Computed values

YNb17C9 (space group R3m) by LDA -> density of states within about 0.4 eV of the Fermi level 0.575 states/eV per atom